HSE06+D3(BJ) predicts that a 2D slab of ZrTeHI [R3m, no. 160] (4 layers) (remark: doubtful) has a vacuum work function of 2.5 eV. MS-B86bl predicts that TaAl6(001) [I4/mmm, no. 139] (14.3 Å film) has a vacuum work function of 4.3 eV. hybrid DFT (HSE06) predicts that BaRuIrAs2(100) [I-4m2, no. 119] (6.1 Å film) has a vacuum work function of 4.0 eV. DFT (r2SCAN) predicts that MgYGe(001) [I4/mmm, no. 139] (22.7 Å film) has a vacuum work function of 2.9 eV. v2-sregTM predicts that a film, in (001) orientation, of RuGaO4 (about 8 Å thick ({101} on the underlying tetragonal axes)) has a vacuum work function of 6.0 eV. DFT (r2SCAN) predicts that Ti2V2Ir(101) [I4/mmm, no. 139] (11.9 Å film) has a vacuum work function of 3.2 eV. DFT (PBEsol) gives W2CoNi(010) [C2/m, no. 12] (8.3 Å film) a vacuum work function of 4.2 eV. AM05 gives a film, in (11-20) orientation, of Mg4PtPdGe2 (about 9 Å thick, with Zn for the outermost Mg) a vacuum work function of 4.4 eV.